DFT results

RPBE//rev-vdW-DF2 predicts that SiHBr* dissociation into SiBr* and H* on the Si-terminated C49-TiSi2(021) surface (a < c < b) has an activation energy (Ea) relative to the adsorbed reactant state of 0.30 eV.

transition-state theory on HSE06-D3(BJ)//r2SCAN+rVV10 gives the reaction O-H* + Hf(OtBu)4 → O-Hf(OtBu)3* + tBuOH (Hf(OtBu)4 = tetrakis(tert-butoxo)hafnium) at a full inhibitor layer of butanethiol (bound by BuSH + OH* → C4H9S* + H2O; 3.3 per nm²), less one molecule per cell, on amorphous HfO2 film surface with an areal OH density of 6.7/nm² (A = 1.19 nm², P = 10 Pa) (remark: not checked against measurements; an unconfirmed saddle; one patch of a glass that a learned potential made; with estimated vibrations) a decadic logarithm of the reverse reaction rate constant, k in s⁻¹, at 250 °C of 11.3 and a base-10 logarithm of the reactive sticking coefficient, 250 °C of -4.2.

scalar-relativistic LDA predicts that the C–Ag pair (neutral atoms, isolated) (unrestricted formalism, lowest electronic state obtained) (remark: unlike r2SCAN's) has a number of unpaired electrons (nα − nβ) at r = 1.6 Å of 1 and a number of unpaired electrons (nα − nβ) at r = 1.8 Å of 1.

r2SCAN-D4/SMD//B3LYP-D4 predicts that HF + In(OH)2(NH2)(H2O) → NH3 + InF(OH)2(H2O) (in water) (in pure water, 1 M undissociated molecules, continuum solvation only) (remark: checked against only a few measurements; the continuum hydrates HF too weakly) has a ΔG_rxn at 25 °C of -9.3 kJ mol⁻¹.

r2SCAN with semicore states gives the 36 Ga atoms in amorphous oxide with a metal composition of In:Ga:Zn = 1:3:2 (quenched structure 2, no defects) (remark: such values missed their lab check; a learned potential made the glass) a site-averaged absolute value of C_Q for ⁷¹Ga (all Ga sites) of 17.5 MHz, a mean gallium-71 quadrupolar coupling magnitude C_Q for the 31 atoms with 4 oxygen nearest neighbours of 16.4 MHz and a mean gallium-71 quadrupolar coupling magnitude C_Q for the 5 atoms with 5 oxygen nearest neighbours of 24.1 MHz.

r2SCAN with HSE06 band edges + a polaron self-interaction correction gives Cu on B's site in cubic BAs (F-43m) (remark: less sure for a partly filled d or f shell; may be too deep; this method missed its lab check) a charge-state transition level (-/2-) referenced to the VBM of 1.42 eV and a charge-state transition level (-/2-) under the CBM of 0.41 eV.

r²SCAN predicts that a vacant O site with nitrogen introduced, located close to where amorphous Al2O3 meets the (001) face of bixbyite In2O3 (a-Al2O3 side of interface 1, d = 5.2 Å) (remark: one site in one model; one charge is only metastable; the same calculation in HSE06 missed its lab check) has a 0/-1 ionization level above the VBM of bixbyite In2O3 of 1.71 eV.

r2SCAN+rVV10 predicts that wurtzite AlN with Zn on 8.33% of the cation sites and Ti on 8.33% of the cation sites ((0001) film at +1% biaxial strain, one quasi-random Al40Zn4Ti4N48 cell) has an average AIM (Bader) charge of Al of 2.50 e, an average AIM (Bader) charge of Zn of 1.10 e, an average AIM (Bader) charge of Ti of 2.05 e and an average AIM (Bader) charge of N of -2.34 e.

r2SCAN+rVV10 predicts that a shorted capacitor of tetragonal (P4mm) PbTiO3 (001) between Pt(001) electrodes (17 cation planes thick, ending in TiO2, at -3% biaxial strain, fcc Pt strained to fit the film, abrupt single-domain model, at the interface that the polarization points toward) (remark: not checked against measurements) has an interfacial separation (outermost film cations to first electrode plane) of 2.19 angstrom, an electrode rumpling (first atomic layer) of 0.00 angstrom, an areal Bader charge density of the nearer half of the electrode of -3.11 e/nm², a ⟨q_Bader⟩ of the film's outermost O atoms of -1.20 e and a Δz_max of the film's O beyond its outermost cations of -0.61 angstrom.

transition-state theory on optB88-vdW//r2SCAN+rVV10 predicts that the reaction C2H3O2* + H2 → AcOH + H* at a full inhibitor layer of acetic acid (bound by AcOH + OH* → C2H3O2* + H2O; 5.7 per nm²) on wurtzite CoO(0001) with 5.7 bridging OH per nm² (a model of cobalt's native oxide) (1.40 nm² cell, gas at 10 Pa) (remark: r2SCAN+rVV10 missed its lab check on layers' densities and losses; a higher saddle may lie on the way; the saddle may be that of another motion; the top comes before the co-reactant splits; this method nearly closes the oxide's gap) has a log₁₀ of the net reaction rate per surface site (s⁻¹) at 150 °C, side reactions ignored of -13.7, a log₁₀ of the net reaction rate per surface site (s⁻¹) at 250 °C, side reactions ignored of -9.6, a log₁₀ of the net reaction rate per surface site (s⁻¹) at 350 °C, side reactions ignored of -6.8 and a log₁₀ of the net reaction rate per surface site (s⁻¹) at 450 °C, side reactions ignored of -4.9.

ωB97M-V//r2SCAN+rVV10 predicts that HfCl4 adsorbed on a full inhibitor layer of HCOOH (bound by HCOOH + NH2* → CHO2* + NH3; 4.3 per nm²), less one molecule per cell, on a-Si3N4 with 4.3 NH2/nm² and 4.3 NH/nm² (lateral cell area: 1.16 nm²) (remark: not checked against measurements; one patch of a glass that a learned potential made; the slab has a lower form) has an adsorption energy of the intact molecule, negative when bound of -1.67 eV.

HSE06 on r2SCAN geometries gives an O atom (neighbours Ga at 1.86 Å (which has 4 O), Ga at 1.98 Å (5 O), Ga at 2.04 Å (5 O), Ga at 2.28 Å (4 O); 4.73 Å from the defect) at an O vacancy (charge +1; the missing O was bonded to 2 Ga and 1 Zn; nearest metals Ga at 1.7 Å, Ga at 2.5 Å, Zn at 2.8 Å, Ga at 3.4 Å and Ga at 3.6 Å) in amorphous gallium-zinc oxide (5:1 Ga:Zn) (remark: not checked against measurements; a learned potential made the glass; it may ionize in a larger cell; this form is never the stable one in HSE06) an isotropic ¹⁷O hyperfine constant a_iso of -93.0 MHz, a ¹⁷O hyperfine coupling Axx (smallest-magnitude principal value) of -85.0 MHz, an intermediate-magnitude principal value of the ¹⁷O hyperfine tensor of -85.0 MHz and a largest-magnitude ¹⁷O A-tensor principal component of -110 MHz.

B2GP-PLYP-D3(BJ)//ωB97X-D3(BJ) gives the gas-phase dissociation MoCl3(OtBu) → MoCl3 + OtBu (remark: not checked against measurements) a bond cleavage energy at 0 K of 3.72 eV.

PBEsol + transition-state theory with r2SCAN vibrations predicts that an adsorbed Si atom on Si-terminated Ta2Si(211) (CuAl2 structure) (bulk-terminated surface) (remark: the same calculation in r2SCAN missed its lab check on pure metals' adatoms; another, rearranged cut of this plane is lower; this ideal face wouldn't be stable in equilibrium) has a log10 D of the defect itself, not weighted by its concentration, in cm²/s at 300 °C along [-111] of -11.8.

r2SCAN+rVV10 predicts that F(ads) on bare InAs(110), atomic adsorption (surface concentration 0.64E14 cm-2) (remark: a self-trapped state could be lower; the gap nearly closes, so it's sensitive to the cell and method) has a shortest bond length between an F atom of the adsorbate and an In atom of the surface of 2.17 angstrom.

r²SCAN gives oxygen vacancy with incorporated fluorine near the interface between amorphous SiO2 and the amorphous InGaZnO4 beneath it (a-InGaZnO4 side of interface 2, d = 1.2 Å) (remark: one site in one model; includes a wider rearrangement of the stack; a lower structure may be missing; not checked against measurements) an energy to release F to an interstitial site 5.1 Å into amorphous InGaZnO4, Fermi level at the VBM of amorphous InGaZnO4 of 1.24 eV and an Eb(F) referenced to F interstitial 5.1 Å inside a-InGaZnO4, bound > 0, EF = midgap of a-InGaZnO4 of 2.27 eV.

rev-vdW-DF2 predicts that Al(CH3CH(CH2)CH3)2 adsorbed on Al-terminated γ-TiAl(110) (remark: this method missed its lab check; some starts fell apart, so it may be short-lived) has a reaction energy of formation from solid aluminum, gaseous CH4 and gaseous H2 of 3.96 eV.

scalar-relativistic LDA predicts that the He–W pair (neutral atoms, isolated) (energies in the center-of-mass system, collision at zero impact parameter, lowest state found) (remark: not checked against measurements; lacks spin-orbit coupling, which matters here) has a r_min(E = 1 eV) of 1.677 angstrom, a r_min(E = 3 eV) of 1.385 angstrom, a r_min(E = 10 eV) of 1.141 angstrom, a r_min(E = 30 eV) of 0.909 angstrom and a r_min(E = 100 eV) of 0.663 angstrom.

rev-vdW-DF2//r2SCAN+rVV10 gives the etch step *TiI2 + *I → TiI3(g) (the Ti is an adatom, and takes I from the terrace) on Ti(0001) with 0.8 I per nm² on its terrace (1.19 nm² cell) (remark: not checked against measurements; a higher saddle may lie on the way; its electronic state is in doubt; r2SCAN+rVV10's magnetism here may be an artefact) a barrier height of 0.12 eV.

ωB97M-V//ωB97X-D3(BJ) predicts that the gas-phase dissociative ionization e⁻ + Zr(tBu)Cl3 → Zr(tBu)Cl2 + Cl⁺ + 2 e⁻ (remark: not checked against measurements) has a 0 K thermochemical threshold energy of 18.03 eV.

LAK with a full core hole on r2SCAN geometries gives an O atom (neighbours Ga at 1.85 Å (which has 4 O), Zn at 2.01 Å (3 O), In at 2.06 Å (4 O)) in amorphous InGaZnO4 of low density (4.75 g/cm³) (defect-free, quenched sample 2, 1 eV broadening, energy scale calibrated to ZnO's measured peak) (remark: such values missed their lab check; a learned potential made the glass) an oxygen K-edge photoabsorption onset (defined by σ reaching 0.25 Mb) of 531.61 eV, an O K-edge XAS intensity-weighted average energy (IWAE, 528–548 eV) of 538.27 eV, an energy of the 1st of 2 peaks in the oxygen K-edge X-ray absorption spectrum of 532.8 eV and an E_peak (O K-edge XAS, 2nd of 2 peaks) of 535.2 eV.

rev-vdW-DF2 predicts that an ordered monolayer of the alcohol C8H18O (R-OH → RO* + H*, R = octyl, H* on a surface anion) on adsorbate-free α-Al2O3(0001) (Γ = 5.11 molecules nm⁻², 1/cell) (remark: this kind of calculation missed its lab check; such changes were mostly too negative) has a ΔΦ (vacuum level shift, no band bending) of 1.16 eV.

RPBE//rev-vdW-DF2 predicts that the H-transfer step from adsorbed NH2NH to the Ru(10-11) surface, NH2NH* → NH2N* + H* has an activation energy (Ea) relative to the adsorbed reactant state of 1.21 eV.

B2GP-PLYP-D3(BJ)//ωB97X-D3(BJ) gives the dissociative attachment of a free electron to SnBrI (gas phase, products SnBr⁻ and I) (remark: not checked against measurements) a 0 K thermochemical threshold energy of 1.39 eV.